We ran PW6B95-D3(BJ)//ωB97X-D3(BJ) (ωB97X-V for some structures) on the reactant complex of the gas-phase oxidative addition Ru(PhEt) + PH3 → RuH(PhEt)(PH2) (triplet; PhEt: ethylbenzene) (remark: not checked against measurements) and found that its H − H(separated reactants) at 298 K is -143.5 kJ/mol.